Calculations on Be4 Co1 Os1 (P321) with DFT (r2SCAN) yield a theoretical Eg of 0.0 eV.
Calculations on F12 Fe3 Rh1 (R-3c) (transition: Néel) with r2SCAN+U linear response, Monte Carlo yield a linear-response Néel temperature TN of 227 K.
With DFT (r2SCAN), we obtain for Pd5Be2Tl (P4/mmm) a magnetic moment per atom of 0.0 μ_B/atom.
Calculations on Gd2 Ir5 Si2 Sn1 (P4/mbm) with DFT (r2SCAN) yield a theoretical Eg of 0.0 eV.
Calculations on Cu1 Ga1 Pt2 (Fm-3m) with DFT (r2SCAN) yield a magnetic moment per atom of 0.0 μ_B/atom.
With r2SCAN+U, we obtain for MnF3 (manganese trifluoride) (P6/mmm) a theoretical Eg of 0.0 eV.
With DD-r2SCANH with spin-orbit coupling, we obtain for K2LuTe2Cl (P63/mmc) a theoretical Eg of 2.5 eV.
Calculations on La2GeI2 (R-3m) with optB86b-vdW yield a magnetic moment per atom of 0.0 μ_B/atom.